Simulation summary

- LiSrAl3N4 (P-1): r²SCAN+D4 calculated minimum direct band gap 3.66 eV